First-principles data

Calculations on LuIr2Si2 (P4/nmm) with DFT (r2SCAN) yield a volume of 16.2 Å³/atom.

Calculations on AlB$_4$O$_6$N (No. 186) with DFT (r2SCAN) yield a density of 3.31 g/cm³, an energy above competing phases of -48 meV/atom and a cohesive energy of 6.76 eV/atom.